Calculated properties

crystal & symmetry & case & functional & remark & result \\
\hline
PtSiS & P2$_{1}$3, No. 198 & temperature: 300, mass of: Pt, mass: 58.7 & Boltzmann equation in r²SCAN+rVV10, with Pt's mass set to 58.7 & - & κ$_{l}$,avg (300 K, BTE, r2SCAN, mass of one element modified) 42.20 W m⁻¹ K⁻¹; largest principal value of the r2SCAN BTE lattice thermal conductivity tensor at 300 K with the mass of one element artificially altered 42.20 W m⁻¹ K⁻¹; lowest directional κ$_{L}$ at 300 K (r2SCAN, phonon BTE, mass of one element altered) 42.20 W m⁻¹ K⁻¹; ratio of maximum to minimum directional lattice thermal conductivity at 300 K from the Boltzmann transport equation with r2SCAN and an altered atomic mass for one element 1.00; direction-averaged κ$_{L}$ at 300 K without isotope scattering (r2SCAN phonon BTE, modified atomic mass for one element) 43.44 W m⁻¹ K⁻¹; average frequency-normalised phonon broadening at 300 K from Boltzmann transport in r2SCAN with a modified mass for one element 0.17 % \\
CoThSb & F$\bar{4}$3m, No. 216 & temperature: 300, mass of: Co, mass: 30.0 & Boltzmann equation in r²SCAN, with Co's mass set to 30 & - & κ$_{l}$,avg (300 K, BTE, r2SCAN, mass of one element modified) 5.60 W m⁻¹ K⁻¹; largest principal value of the r2SCAN BTE lattice thermal conductivity tensor at 300 K with the mass of one element artificially altered 5.60 W m⁻¹ K⁻¹; lowest directional κ$_{L}$ at 300 K (r2SCAN, phonon BTE, mass of one element altered) 5.60 W m⁻¹ K⁻¹; ratio of maximum to minimum directional lattice thermal conductivity at 300 K from the Boltzmann transport equation with r2SCAN and an altered atomic mass for one element 1.00; direction-averaged κ$_{L}$ at 300 K without isotope scattering (r2SCAN phonon BTE, modified atomic mass for one element) 5.61 W m⁻¹ K⁻¹; average frequency-normalised phonon broadening at 300 K from Boltzmann transport in r2SCAN with a modified mass for one element 3.90 % \\
IrInAg$_{2}$O$_{4}$ & P$\bar{3}$1m, No. 162 & temperature: 300, grain: 50, mass of: In, mass: 27.0 & Boltzmann equation in r²SCAN, with In's mass set to 27 & - & κ$_{l}$,avg (300 K, BTE, r2SCAN, mass of one element modified) 16.32 W m⁻¹ K⁻¹; largest principal value of the r2SCAN BTE lattice thermal conductivity tensor at 300 K with the mass of one element artificially altered 18.99 W m⁻¹ K⁻¹; lowest directional κ$_{L}$ at 300 K (r2SCAN, phonon BTE, mass of one element altered) 10.99 W m⁻¹ K⁻¹; ratio of maximum to minimum directional lattice thermal conductivity at 300 K from the Boltzmann transport equation with r2SCAN and an altered atomic mass for one element 1.73; direction-averaged κ$_{L}$ at 300 K without isotope scattering (r2SCAN phonon BTE, modified atomic mass for one element) 16.41 W m⁻¹ K⁻¹; average frequency-normalised phonon broadening at 300 K from Boltzmann transport in r2SCAN with a modified mass for one element 2.23 % \\
CuAu-I ordered In$_{0.5}$Ga$_{0.5}$As & P$\bar{4}$m2, No. 115 & temperature: 300, mass of: As, mass: 200.0 & Boltzmann equation in r²SCAN+rVV10, with As's mass set to 200 & - & κ$_{l}$,avg (300 K, BTE, r2SCAN, mass of one element modified) 20.85 W m⁻¹ K⁻¹; largest principal value of the r2SCAN BTE lattice thermal conductivity tensor at 300 K with the mass of one element artificially altered 21.87 W m⁻¹ K⁻¹; lowest directional κ$_{L}$ at 300 K (r2SCAN, phonon BTE, mass of one element altered) 18.82 W m⁻¹ K⁻¹; ratio of maximum to minimum directional lattice thermal conductivity at 300 K from the Boltzmann transport equation with r2SCAN and an altered atomic mass for one element 1.16; direction-averaged κ$_{L}$ at 300 K without isotope scattering (r2SCAN phonon BTE, modified atomic mass for one element) 20.96 W m⁻¹ K⁻¹; average frequency-normalised phonon broadening at 300 K from Boltzmann transport in r2SCAN with a modified mass for one element 0.49 % \\
BeCu$_{2}$GeS$_{4}$ & I$\bar{4}$, No. 82 & temperature: 300, mass of: Be, mass: 65.4 & Boltzmann equation in r²SCAN, with Be's mass set to 65.4 & - & κ$_{l}$,avg (300 K, BTE, r2SCAN, mass of one element modified) 9.99 W m⁻¹ K⁻¹; largest principal value of the r2SCAN BTE lattice thermal conductivity tensor at 300 K with the mass of one element artificially altered 10.25 W m⁻¹ K⁻¹; lowest directional κ$_{L}$ at 300 K (r2SCAN, phonon BTE, mass of one element altered) 9.86 W m⁻¹ K⁻¹; ratio of maximum to minimum directional lattice thermal conductivity at 300 K from the Boltzmann transport equation with r2SCAN and an altered atomic mass for one element 1.04; direction-averaged κ$_{L}$ at 300 K without isotope scattering (r2SCAN phonon BTE, modified atomic mass for one element) 10.07 W m⁻¹ K⁻¹; average frequency-normalised phonon broadening at 300 K from Boltzmann transport in r2SCAN with a modified mass for one element 2.66 % \\
InZn$_{2}$RbO$_{4}$ & R$\bar{3}$m, No. 166 & temperature: 300, mass of: Rb, mass: 39.1 & Boltzmann equation in r²SCAN, with Rb's mass set to 39.1 & - & κ$_{l}$,avg (300 K, BTE, r2SCAN, mass of one element modified) 12.77 W m⁻¹ K⁻¹; largest principal value of the r2SCAN BTE lattice thermal conductivity tensor at 300 K with the mass of one element artificially altered 15.23 W m⁻¹ K⁻¹; lowest directional κ$_{L}$ at 300 K (r2SCAN, phonon BTE, mass of one element altered) 7.83 W m⁻¹ K⁻¹; ratio of maximum to minimum directional lattice thermal conductivity at 300 K from the Boltzmann transport equation with r2SCAN and an altered atomic mass for one element 1.94; direction-averaged κ$_{L}$ at 300 K without isotope scattering (r2SCAN phonon BTE, modified atomic mass for one element) 13.11 W m⁻¹ K⁻¹; average frequency-normalised phonon broadening at 300 K from Boltzmann transport in r2SCAN with a modified mass for one element 1.76 % \\
CrInS$_{3}$ & R$\bar{3}$, No. 148 & temperature: 300, mass of: In, mass: 52.0 & Boltzmann equation in r²SCAN, with In's mass set to 52 & without scattering by spins & κ$_{l}$,avg (300 K, BTE, r2SCAN, mass of one element modified) 6.32 W m⁻¹ K⁻¹; largest principal value of the r2SCAN BTE lattice thermal conductivity tensor at 300 K with the mass of one element artificially altered 6.35 W m⁻¹ K⁻¹; lowest directional κ$_{L}$ at 300 K (r2SCAN, phonon BTE, mass of one element altered) 6.26 W m⁻¹ K⁻¹; ratio of maximum to minimum directional lattice thermal conductivity at 300 K from the Boltzmann transport equation with r2SCAN and an altered atomic mass for one element 1.01; direction-averaged κ$_{L}$ at 300 K without isotope scattering (r2SCAN phonon BTE, modified atomic mass for one element) 6.34 W m⁻¹ K⁻¹; BTE-calculated LTC along the a axis at 300 K using r2SCAN with one element assigned a different mass 6.35 W m⁻¹ K⁻¹ \\
Mo$_{6}$PbO$_{12}$ & R$\bar{3}$, No. 148 & temperature: 300, mass of: Pb, mass: 20.0 & Boltzmann equation in r²SCAN, with Pb's mass set to 20 & - & κ$_{l}$,avg (300 K, BTE, r2SCAN, mass of one element modified) 4.41 W m⁻¹ K⁻¹; largest principal value of the r2SCAN BTE lattice thermal conductivity tensor at 300 K with the mass of one element artificially altered 4.62 W m⁻¹ K⁻¹; lowest directional κ$_{L}$ at 300 K (r2SCAN, phonon BTE, mass of one element altered) 4.30 W m⁻¹ K⁻¹; ratio of maximum to minimum directional lattice thermal conductivity at 300 K from the Boltzmann transport equation with r2SCAN and an altered atomic mass for one element 1.07; direction-averaged κ$_{L}$ at 300 K without isotope scattering (r2SCAN phonon BTE, modified atomic mass for one element) 4.44 W m⁻¹ K⁻¹; average frequency-normalised phonon broadening at 300 K from Boltzmann transport in r2SCAN with a modified mass for one element 2.76 % \\
LiAuGa2Te4 & I-42m & temperature: 300, mass of: Au, mass: 107.9 & Boltzmann equation in r²SCAN+rVV10, with Au's mass set to 107.9 & - & κ$_{l}$,avg (300 K, BTE, r2SCAN, mass of one element modified) 0.98 W m⁻¹ K⁻¹; largest principal value of the r2SCAN BTE lattice thermal conductivity tensor at 300 K with the mass of one element artificially altered 1.19 W m⁻¹ K⁻¹; lowest directional κ$_{L}$ at 300 K (r2SCAN, phonon BTE, mass of one element altered) 0.58 W m⁻¹ K⁻¹; ratio of maximum to minimum directional lattice thermal conductivity at 300 K from the Boltzmann transport equation with r2SCAN and an altered atomic mass for one element 2.05; direction-averaged κ$_{L}$ at 300 K without isotope scattering (r2SCAN phonon BTE, modified atomic mass for one element) 0.99 W m⁻¹ K⁻¹; average frequency-normalised phonon broadening at 300 K from Boltzmann transport in r2SCAN with a modified mass for one element 4.82 % \\
Pt$_{3}$SeS$_{2}$ & P4$_{2}$/mmc, No. 131 & temperature: 300, mass of: Pt, mass: 106.4 & Boltzmann equation in r²SCAN, with Pt's mass set to 106.4 & - & κ$_{l}$,avg (300 K, BTE, r2SCAN, mass of one element modified) 46.46 W m⁻¹ K⁻¹; largest principal value of the r2SCAN BTE lattice thermal conductivity tensor at 300 K with the mass of one element artificially altered 53.21 W m⁻¹ K⁻¹; lowest directional κ$_{L}$ at 300 K (r2SCAN, phonon BTE, mass of one element altered) 32.94 W m⁻¹ K⁻¹; ratio of maximum to minimum directional lattice thermal conductivity at 300 K from the Boltzmann transport equation with r2SCAN and an altered atomic mass for one element 1.62; direction-averaged κ$_{L}$ at 300 K without isotope scattering (r2SCAN phonon BTE, modified atomic mass for one element) 47.44 W m⁻¹ K⁻¹; average frequency-normalised phonon broadening at 300 K from Boltzmann transport in r2SCAN with a modified mass for one element 0.34 % \\
BeMgC & P4/nmm, No. 129 & temperature: 300, mass of: Mg, mass: 1.0 & Boltzmann equation in r²SCAN+rVV10, with Mg's mass set to 1 & - & κ$_{l}$,avg (300 K, BTE, r2SCAN, mass of one element modified) 52.73 W m⁻¹ K⁻¹; largest principal value of the r2SCAN BTE lattice thermal conductivity tensor at 300 K with the mass of one element artificially altered 66.25 W m⁻¹ K⁻¹; lowest directional κ$_{L}$ at 300 K (r2SCAN, phonon BTE, mass of one element altered) 25.70 W m⁻¹ K⁻¹; ratio of maximum to minimum directional lattice thermal conductivity at 300 K from the Boltzmann transport equation with r2SCAN and an altered atomic mass for one element 2.58; direction-averaged κ$_{L}$ at 300 K without isotope scattering (r2SCAN phonon BTE, modified atomic mass for one element) 53.65 W m⁻¹ K⁻¹; average frequency-normalised phonon broadening at 300 K from Boltzmann transport in r2SCAN with a modified mass for one element 0.41 % \\
IrPTe & Pca2$_{1}$, No. 29 & temperature: 300, mass of: Te, mass: 79.0 & Boltzmann equation in r²SCAN, with Te's mass set to 79 & - & κ$_{l}$,avg (300 K, BTE, r2SCAN, mass of one element modified) 26.58 W m⁻¹ K⁻¹; largest principal value of the r2SCAN BTE lattice thermal conductivity tensor at 300 K with the mass of one element artificially altered 29.44 W m⁻¹ K⁻¹; lowest directional κ$_{L}$ at 300 K (r2SCAN, phonon BTE, mass of one element altered) 22.29 W m⁻¹ K⁻¹; ratio of maximum to minimum directional lattice thermal conductivity at 300 K from the Boltzmann transport equation with r2SCAN and an altered atomic mass for one element 1.32; direction-averaged κ$_{L}$ at 300 K without isotope scattering (r2SCAN phonon BTE, modified atomic mass for one element) 27.22 W m⁻¹ K⁻¹; average frequency-normalised phonon broadening at 300 K from Boltzmann transport in r2SCAN with a modified mass for one element 0.26 % \\